Calculations on the (102) surface of titanium diphosphide (TiP$_{2}$) [Pnma] with r2SCAN yield a γ$_{surf}$ of 1.25 J/m^2.
Calculations on the (103) surface of AcPt2Si2 [I4/mmm] with r2SCAN yield a γ$_{surf}$ of 1.25 J/m^2.
With r²SCAN+rVV10, we obtain for the (10-1) surface of Na$_{2}$CoIrS$_{4}$ [P2/m] (spin polarisation off) a γ$_{surf}$ of 0.79 J/m^2.
Calculations on the (111) surface plane of cubic CdCu<sub>4</sub>Ho [F-43m] with r2SCAN yield a γ$_{surf}$ of 1.51 J/m^2.
Calculations on the (100) surface of LaPtSi$_{3}$ [I4mm] with r2SCAN yield a γ$_{surf}$ of 1.10 J/m^2.
Calculations on the (021) surface of MgPt$_{3}$O$_{6}$ [Cmmm] with r2SCAN yield a γ$_{surf}$ of 1.36 J/m^2.
Calculations on the (001) surface of Cs$_{2}$Zr$_{11}$NbTe$_{8}$ [Cmmm] (alternative slab cut) with r2SCAN yield a γ$_{surf}$ of 0.28 J/m^2.
With r²SCAN+rVV10, we obtain for the (010) surface of CeIr [Cmcm] a γ$_{surf}$ of 1.23 J/m^2.
Calculations on the (110) surface of Sc$_{3}$CO$_{2}$ [I4/mmm] with r2SCAN yield a γ$_{surf}$ of 1.14 J/m^2.
With r²SCAN+rVV10, we obtain for the (150) surface of beta-ZrNiH [Cmcm] (spin polarisation off) a γ$_{surf}$ of 1.90 J/m^2.
With PBE, we obtain for the (101) surface of Zr$_{2}$Fe [I4/mcm] (spin polarisation off) a γ$_{surf}$ of 1.81 J/m^2.
Calculations on the (10-14) surface of YAlO3 [R-3c] with r2SCAN yield a γ$_{surf}$ of 1.49 J/m^2.